DFT results

Formula	Space group	System	Theory	Remark	Result
rhombohedral BTO	-	tin replacing titanium	HSE	this charge state isn't settled	distance from the Sn atom to its nearest neighbour, O (charge +1) 2.04 Å; displacement of the Sn atom from the lattice site (charge +1) 0.13 Å; distance from the Sn atom to its nearest neighbour, O (charge 0) 2.04 Å; displacement of the Sn atom from the lattice site (charge 0) 0.14 Å
gas-phase dissociative electron attachment e⁻ + Zr(SiMe3)(OMe)3 → Zr(SiMe3)(OMe)2⁻ + OCH3	-	-	r2SCAN-D4//ωB97X-D3(BJ)	not checked against measurements; a ground state's spin is unsure	thermochemical threshold energy at 0 K 4.41 eV
amorphous In-Ga oxide (In:Ga = 3:1)	-	O atom (neighbours Ga at 1.85 Å (which has 4 O), In at 2.16 Å (5 O), In at 2.24 Å (3 O); 3.08 Å from the defect) at an O vacancy (charge 0; the missing O was bonded to 3 In; nearest metals In at 1.6 Å, In at 2.2 Å, In at 2.6 Å, In at 2.8 Å and Ga at 3.0 Å)	HSE06 ΔSCF on r2SCAN geometries	not checked against measurements; a learned potential made the glass	core-level O 1s binding-energy shift (relative to its element's mean in the defect-free film) 0.15 eV
the reaction Ir(acac)* + O* → Ir(CH3C(O)CHC(CH2)O)* + OH* on Ir(100)	-	acac: acetylacetonate	harmonic transition-state theory on r2SCAN+rVV10//rev-vdW-DF2	the same calculation in rev-vdW-DF2 missed its lab check on barriers	log10 of the forward rate constant in s⁻¹ (200 °C, per site at unit coverages) 3.7; log10 of the forward rate constant in s⁻¹ (300 °C, per site at unit coverages) 5.2; log10 of the forward rate constant in s⁻¹ (400 °C, per site at unit coverages) 6.3; log10 of the backward rate constant in s⁻¹ (300 °C, per site at unit coverages) -0.4
monoclinic hafnia	P2<sub>1</sub>/c, no. 14	vacant oxygen site adjacent to a vacant oxygen site, on O bonded to 4 Hf at 2.20 Å on average and O bonded to 3 Hf at 2.08 Å on average, magnetization 0 μB per cell at charge +2 and 1 μB per cell at charge +1, not the lowest-energy form at charge +2	r²SCAN	the pair isn't bound at some charges; the host also self-traps holes; such barriers missed their lab check, and real ones can be far lower	classical capture barrier from the configuration-coordinate curves (hole capture at charge +1) 1.38 eV; Marcus capture barrier (hole capture at charge +1) 1.32 eV
NaCl-type SrO with 4 Ba substituted for Sr per 16 formula units	-	single stress-free SQS cell, P1	HSE06 on r2SCAN+rVV10 geometries	not checked against measurements	calculated band gap 4.0 eV
aqueous cleavage of the Ti-N bond of Ti(OOH)(OH)2-NHTi(OH)3 (a cluster model of titanium nitride in peroxide) by H2O2 (keeping its O-O bond)	-	3 additional explicit waters, etchant concentration 1 mol/L, via initial coordination of the entering group to the metal	LC-ωPBE-D3(BJ)/SMD//B3LYP-D4	this method missed its lab check; includes the metal's uptake of water; the metal may hold too few waters; forms with a further bridge, which can be much lower, were left out	Gibbs energy of the reactant complex relative to the separated reactants (25 °C) 2.3 kJ/mol; Gibbs energy of the first intermediate relative to the separated reactants (with the bond whole and a new group other than water on the metal, 25 °C) 9.0 kJ/mol; Gibbs energy of the second intermediate relative to the separated reactants (with the bond whole and a new group other than water on the metal, 25 °C) -20.8 kJ/mol; Gibbs energy of the third transition state relative to the separated reactants (H transfer, 25 °C) -16.6 kJ/mol; Gibbs energy of the third intermediate relative to the separated reactants (with the bond whole and a new group other than water on the metal, 25 °C) -52.9 kJ/mol
zinc-blende GaAs	F-43m	Sn on Ga's site next to interstitial H, charge +1, spin 1/2, about C3v symmetry, nucleus: Ga with 4 As at 2.45 to 2.47 Å, 6.91 Å from the atom with the most spin, mean of 3 alike	r2SCAN on HSE06 geometries	this charge is never the stable one	net spin on the atom (in its Voronoi cell) 0.002 electrons
bare 4H-SiC(11-20)	-	surface C atom (bonded to 3 Si, and to C of the adsorbate; level with the adsorbate-free surface's top heavy atom) beside intact adsorbed acetylacetone (enol), coverage 0.93 × 10¹⁴ cm⁻²	HSE06 ΔSCF on r2SCAN+rVV10 geometries	at best metastable, as a reacted form is lower	core-level C 1s binding energy (from the vacuum level of the adsorbate-free surface, calibrated to one measured line) 288.34 eV; core-level C 1s binding-energy shift (relative to the substrate's own line) 0.44 eV
amorphous InGaZnO<sub>4</sub> surface carrying 6.9 × 10¹⁴ OH/cm²	-	band of the O-H stretch of hydrogen-bonded OH bonded to In and Zn (one mode per cell) at the reacting site after the step O-H* + O-AlMe2* → (O)2AlMe* + CH4 (earlier: AlMe3 monomer binds at O-H and loses Me as CH4), cell area 1.2 nm²	rev-vdW-DF2	one small patch, and a learned potential made the glass; the product may have lower forms	mean length of the stretching bonds 0.985 Å
O vacancy with added Cl near the interface of orthorhombic Hf<sub>0.5</sub>Zr<sub>0.5</sub>O<sub>2</sub>(100) on amorphous Al<sub>2</sub>O<sub>3</sub>	-	0.0 angstroms inside the Al<sub>2</sub>O<sub>3</sub> (amorphous) from interface 1	r²SCAN	one site in one model; a lower structure may be missing; not checked against measurements	binding energy (positive if bound) relative to a free Cl atom (charge +2 before and after) 0.31 eV; binding energy (positive if bound) relative to a free Cl atom (Fermi level at the VBM of orthorhombic Hf0.5Zr0.5O2) 0.31 eV; binding energy (positive if bound) relative to a free Cl atom (Fermi level at mid-gap of orthorhombic Hf0.5Zr0.5O2) 1.85 eV
Ta_2/C54-TiSi<sub>2</sub>(001) (bare)	-	lowest-energy configuration found, surface reaction allowed	r2SCAN+rVV10	this method missed its lab check; may include a change of the surface itself; it reacts with the surface, and a lower structure may well be missing; the thin slab distorts; the surface is metastable, as it has a lower form	binding energy per atom against isolated adatoms (positive if bound) -0.75 eV; energy per atom relative to the bulk metal -0.34 eV; binding energy per atom against free atoms (positive if bound) 8.64 eV
bare TiN(100)	-	S atom (in OS; bonded to O, and to Ti of the surface) of reacted SOCl2 (split into OS (on Ti) and 2 × Cl (on Ti)), coverage 0.86 per nm²	r2SCAN ΔSCF on r2SCAN+rVV10 geometries	its lab check passed, but had no case like this; other products may be lower	core-level S 2p3/2 binding energy (from the Fermi level, calibrated to one measured line) 161.90 eV
BH<sub>2</sub> adsorbed on B-precovered Rh(211) with 10.3 B atoms per nm²	-	surface cell area 1.07 nm²	RPBE//rev-vdW-DF2	the same calculation in rev-vdW-DF2 missed its lab check on clean surfaces	formation energy (against BH3(g) and H2(g)) -1.83 eV; change in adsorption energy from the clean surface (positive if weaker) 0.24 eV
oxygen vacancy with 2 incorporated fluorine atoms near the interface of amorphous Al<sub>2</sub>O<sub>3</sub> on amorphous InGaZnO<sub>4</sub>	-	1.6 angstroms inside the InGaZnO<sub>4</sub> (amorphous) from interface 2	HSE	one site in one model; includes a wider rearrangement of the stack; a lower structure may be missing; its depth differs with its charge; not checked against measurements	binding energy (positive if bound) relative to 2 separate atoms of interstitial F 6.3 Å into the amorphous InGaZnO4 (Fermi level at the VBM of amorphous InGaZnO4) 1.33 eV; binding energy (positive if bound) relative to 2 separate atoms of interstitial F 6.3 Å into the amorphous InGaZnO4 (Fermi level at mid-gap of amorphous InGaZnO4) 1.33 eV
dehydrated amorphous SiO<sub>2</sub> with strained, exposed Si sites and 1.4 free OH/nm²	-	C atom (in C5HF6O2; bonded to O and 2 C; one of 2 alike) of reacted hexafluoroacetylacetone (enol) (split into C5HF6O2 (on Si) and H (on O)), coverage 0.69 × 10¹⁴ cm⁻²	HSE06 ΔSCF on r2SCAN+rVV10 geometries	not checked against measurements; one small patch, and a learned potential made the glass; the surface is metastable, as it has a lower form; other products may be lower	core-level C 1s binding-energy shift (relative to C bonded to O and 2 C in gaseous Hhfac, a mean over 2 such atoms) -0.52 eV
2H-aluminum nitride	-	zirconium replacing aluminum adjacent to germanium replacing aluminum, charge +1, spin 1/2, about Cs symmetry, nucleus: Zr with 5 N at 2.04 to 2.71 Å, part of the defect and with the most spin	PBEsol on HSE06 geometries	not checked against measurements; this charge is never the stable one	quadrupole coupling eQVzz/h of ⁹¹Zr -28.4 MHz
perovskite SrZrO3 with 2 Na for Sr and 1 O vacancy in 8 formula units	-	lowest arrangement found, stress-free, space group Pm, pseudocubic axes a ≤ b ≤ c, single domain at 0 K and fixed strain	LDA	not checked against measurements; the cell is polar, so this may be a frozen ferroelectric's response	permittivity between fields of ±1 MV/cm (along c) 32.9; polarization induced by 1 MV/cm (along c) 2.83 μC/cm²; energy density stored at 1 MV/cm (along c) 1.41 J/cm³
bare β-Si3N4(0001)	-	Ge atom (bonded to 4 H) of intact adsorbed GeH4, coverage 0.67 per nm²	PBEsol ΔSCF on r2SCAN+rVV10 geometries	not checked against measurements; the surface is metastable, as it has a lower form; a 3p hole stands in for the 3d one; at best metastable, as a reacted form is lower	core-level Ge 3d5/2 binding-energy shift (relative to Ge bonded to 4 H in gaseous GeH4) -0.40 eV
rutile stannic oxide	-	hydrogen interstitial adjacent to gallium replacing tin, charge +1, spin 1/2, about C1 symmetry, nucleus: Ga with 6 O at 1.88 to 2.25 Å, part of the defect, 2.25 Å from the atom with the most spin	HSE	the isotropic part lacks core polarization	isotropic ⁶⁹Ga hyperfine coupling a -18.5 MHz; axial ⁶⁹Ga hyperfine coupling b (A∥ = a + 2b) 0.36 MHz
additional O atom in a-W<sub>64</sub>B<sub>20</sub>N<sub>16</sub>	-	in one cell, at the most stable site, with nearby atoms W 2.17, W 2.19, W 2.19, W 2.21, N 2.46 Å away	r²SCAN	a learned potential made the glass	vibrational frequency of O in the fixed host (lowest of three modes) 372 cm⁻¹; vibrational frequency of O in the fixed host (middle of three modes) 444 cm⁻¹; vibrational frequency of O in the fixed host (highest of three modes) 484 cm⁻¹
manganese segregated at the Ru(0001)∥TiN(001) coincidence interface	-	one solute atom per 1.01 nm², with TiN strained 3.1% and -0.2% to fit a 16:11 surface-cell match at 4.3° rotation	r²SCAN	this method missed its lab check; an idealized interface, with no sites tried inside the TiN	Rice-Wang change in the work of separation per solute atom (negative if embrittling) (solute on the TiN fracture surface) 2.33 eV; change in the work of separation per area (solute on the TiN fracture surface) 0.37 J/m²
OOH adsorbed on Ru(0001) already carrying 9.8 CO adsorbates per square nanometre	-	surface cell area 1.02 nm²	rev-vdW-DF2	this method missed its lab check on clean surfaces; an adsorbed state may be short-lived	formation energy (against H2O(g) and H2(g)) 2.58 eV
amorphous 5:1:3 indium-gallium-zinc oxide	-	Zn atom (bonded to 5 O; 3.11 Å from the defect) at interstitial H (charge +1; as a hydroxyl; nearest metals In at 2.5 Å, In at 2.6 Å, Zn at 2.6 Å, In at 2.7 Å and Zn at 2.7 Å)	r²SCAN	such values missed their lab check; a learned potential made the glass	quadrupole coupling C_Q of ⁶⁷Zn -20.2 MHz; field-gradient asymmetry η 0.71